Compound  System  Method  Remark  Formation energy (charge +1) [eV]  Formation energy (charge -1) [eV]
nitrogen incorporated in place of oxygen in an amorphous InGaZnO4 network quenched at 3 kelvin per picosecond  at an O site originally bonded to Ga at 1.85 Å, Zn at 2.03 Å, Zn at 2.07 Å, Zn at 2.09 Å, Fermi level at the conduction band minimum, against ½N2 and ½O2  DFT-r2SCAN  a learned potential made the glass; not checked against measurements, and a related check on crystals missed; one site in one model  5.15  3.80